First-principles data

Within GGA-PBEsol, LaPdFeGe₂ in F222 ((001) in-plane biaxial strain of -2.4%) is found to have a volume of 17.9 Å3/atom. Within SevenNet-l3i5 (machine-learned potential), GeSi₃O₈ in P2/m is found to have a volume of 8.4 Å3/atom.